Computed values

compound  case  method  remark  average formation energy per adsorbed species at 0.9 per square nanometre, relative to SiH4 and H2 in the gas phase [eV]  average formation energy per adsorbed species at 2.7 per square nanometre, relative to SiH4 and H2 in the gas phase [eV]  average formation energy per adsorbed species at 8.1 per square nanometre, relative to SiH4 and H2 in the gas phase [eV]  average formation energy per adsorbed species at 10.9 per square nanometre, relative to SiH4 and H2 in the gas phase [eV]  average formation energy per adsorbed species at 13.6 per square nanometre, relative to SiH4 and H2 in the gas phase [eV]  average formation energy per adsorbed species at 16.3 per square nanometre, relative to SiH4 and H2 in the gas phase [eV]
adlayer of atomic Si on Si/Ti-terminated C54-TiSi2(131) (axes a < b < c)  in-plane cell area 1.11 nm²  optB88-vdW//rev-vdW-DF2  not checked against measurements  -0.71  -0.66  -0.29  -0.26  -0.24  -0.11